Calculated properties

* Mg2NiBr6 in C2/m, sheet, 2 layers: rVV10 hole mass (harmonic mean over directions) 0.868 m_e, largest spin moment on one atom 1.421 μB
* ordered Sn0.5Si0.5O2 in P6_3mc, #186: r²SCAN (remark: doubtful) hole mass (harmonic mean over directions) 2.824 m_e
* Ca6SeTe5 in C2/m, #12: r²SCAN hole mass (harmonic mean over directions) 0.366 m_e, shear modulus (Hill average) 27.58 GPa, Young's modulus (Hill average) 67.71 GPa, Poisson's ratio (Hill average) 0.228, longitudinal speed of sound in a polycrystal 4.314 km/s, transverse speed of sound in a polycrystal 2.562 km/s
* MnS2O6F2 in P-3, #147, ultrathin sheet, 2 layers: r2SCAN+D3(BJ) (remark: doubtful) hole mass (harmonic mean over directions) 4.044 m_e
* Sn2FeLiO6 in C2/c, #15: r²SCAN (remark: not the ground state; doubtful) hole mass (harmonic mean over directions) 4.706 m_e
* Pb3SSeTe in C2/m, #12: optB86b-vdW hole mass (harmonic mean over directions) 0.141 m_e
* Li2CsSb in Pmmn, #59: GGA-PBEsol (remark: doubtful) hole mass (harmonic mean over directions) 0.357 m_e
* ordered Ga0.75Al0.25Sb0.5As0.5 in Amm2, #38: r²SCAN hole mass (harmonic mean over directions) 0.091 m_e, energy of mixing from Ga3AlSb4 and Ga3AlAs4 in the Amm2 structure 37.01 meV/atom